Computed values

Formula & Space group & Theory & Result \\
\hline
ScMnPd$_{14}$ & P4/mmm, no. 123 & r2SCAN & scandium site moment -0.04 μB; manganese site moment 4.20 μB \\
UPa$_3$Rb$_3$S$_8$ & R$\bar{3}$m & r²SCAN+rVV10 & protactinium site moment 1.15 μB; uranium site moment 2.45 μB \\
CoMnO3 & C2/m & r²SCAN+U & cobalt site moment 2.50 μB; manganese site moment -2.51 μB \\
Ba$_{2}$Pt$_{3}$RuO$_{12}$ & R$\bar{3}$m, no. 166 & r2SCAN & ruthenium site moment 0.97 μB \\